LDA gives the nickel gold antimonide NiAuSb₄ [P4/mmm] a density of states within about 0.2 eV of the Fermi energy of 0.391 states/eV per atom.
TPSS predicts that the calcium ruthenium carbide CaRuC [P4/nmm] has a density of states within about 0.2 eV of the Fermi energy of 0.443 states/eV per atom.
r²SCAN predicts that intermetallic CoPt₂Fe [P4/mmm] has a density of states within about 0.2 eV of the Fermi energy of 0.647 states/eV per atom, a ⟨v_F⟩ of 4.565 10⁵ m/s, a spin polarisation in the vicinity of the Fermi level of -55.49 % and a max. atomic spin moment m_s of 3.224 Bohr magnetons.
HSE06 gives intermetallic PdAuSn₆ [R3̄] a density of states within about 0.2 eV of the Fermi energy of 0.363 states/eV per atom.
TM gives intermetallic IrPt₃Cu₂Al₃ [Pmm2] a density of states within about 0.2 eV of the Fermi energy of 0.446 states/eV per atom.
TASK predicts that the copper zinc lead sulfide Cu₂ZnPbS₄ [P4̄2m] has a density of states within about 0.2 eV of the Fermi energy of 0.244 states/eV per atom.
PBEsol gives Sc₂FeRuCo₄C₂ [I4/mmm] a density of states within about 0.2 eV of the Fermi energy of 0.478 states/eV per atom, a spin polarisation in the vicinity of the Fermi level of -42.57 % and a max. atomic spin moment m_s of 0.586 Bohr magnetons.
r2SCAN+SOC predicts that BaSnS3 [Pm-3m] (at 12 GPa) has a density of states within about 0.2 eV of the Fermi energy of 0.293 states/eV per atom.
PBEsol+SOC predicts that the nickel silicide Ni₅Si [P6̄2m] has a density of states within about 0.2 eV of the Fermi energy of 1.227 states/eV per atom.
r2SCAN+D3(BJ) predicts that intermetallic BaMgAgGa [R3m] (pressurized to 6 GPa) has a density of states within about 0.2 eV of the Fermi energy of 0.535 states/eV per atom and a ⟨v_F⟩ of 3.685 10⁵ m/s.
r²SCAN gives intermetallic FeCo₂Ga₄ [I4/mmm] ((001)-plane biaxial strain: -1.2%) (remark: doubtful) a density of states within about 0.2 eV of the Fermi energy of 0.267 states/eV per atom, a spin polarisation in the vicinity of the Fermi level of -45.20 % and a max. atomic spin moment m_s of 1.659 Bohr magnetons.
r²SCAN predicts that intermetallic MoRu₆Co₃ [P3m1] ((101̄0)-plane biaxial strain: +1%) has a density of states within about 0.2 eV of the Fermi energy of 0.875 states/eV per atom, a spin polarisation in the vicinity of the Fermi level of -21.26 %, a max. atomic spin moment m_s of 1.966 Bohr magnetons, an E_strained − E_unstrained of 3.743 meV/atom and a mean biaxial stress (tension positive) of 4.573 GPa.
r2SCAN+rVV10 gives CO₂ [Fm3̄m] (pressurized to 4 GPa) a density of states within about 0.2 eV of the Fermi energy of 0.598 states/eV per atom, a ⟨v_F⟩ of 4.195 10⁵ m/s and a relative enthalpy ΔH vs. the P42/mnm polymorph of 3569 meV/atom.
optB88-vdW predicts that intermetallic BaAgPb₆ [P4/mmm] has a density of states within about 0.2 eV of the Fermi energy of 0.401 states/eV per atom.
r2SCAN-L gives intermetallic CdHfPd₂ [Fm3̄m] a density of states within about 0.2 eV of the Fermi energy of 0.572 states/eV per atom and a ⟨v_F⟩ of 5.717 10⁵ m/s.
PBEsol predicts that the strontium nickel palladium telluride Sr₂NiPdTe₄ [C2/m] has a density of states within about 0.2 eV of the Fermi energy of 0.349 states/eV per atom.
rMS-RPBEl gives intermetallic SrZnSn [P6̄m2] a density of states within about 0.2 eV of the Fermi energy of 0.416 states/eV per atom.
SG4 gives intermetallic Nb₂Ru₅Al [Pmmm] a density of states within about 0.2 eV of the Fermi energy of 0.897 states/eV per atom.
LDA gives intermetallic Au₃Ag [Pmm2] (remark: doubtful) a density of states within about 0.2 eV of the Fermi energy of 0.323 states/eV per atom.
PBEsol gives intermetallic Zr₂Ti₂Au [Cmmm] a density of states within about 0.2 eV of the Fermi energy of 1.070 states/eV per atom, a G_H of 43.38 GPa, a Young's modulus E in the Hill approximation of 116.0 GPa, an isotropic Poisson ratio (VRH) of 0.337, a speed of sound (longitudinal, polycrystalline) of 4.588 km s⁻¹ and an aggregate shear-wave velocity V_S of 2.275 km s⁻¹.
LAK gives intermetallic Hg₇In [Fm3̄m] a density of states within about 0.2 eV of the Fermi energy of 0.177 states/eV per atom.
PBEsol predicts that CaAg6Sn2 [P4/mmm] has a density of states within about 0.2 eV of the Fermi energy of 0.245 states/eV per atom.
r²SCAN predicts that the tantalum boride Ta₂B [I4/mcm] (under uniaxial strain of +1.5% in the [100] direction) has a density of states within about 0.2 eV of the Fermi energy of 0.440 states/eV per atom, an E_strained − E_unstrained of 4.349 meV/atom and a uniaxial stress (+ tensile, − compressive) of 6.630 GPa.
PBEsol gives the nickel palladium germanide Ni₂Pd₄Ge₃ [Amm2] a density of states within about 0.2 eV of the Fermi energy of 0.320 states/eV per atom.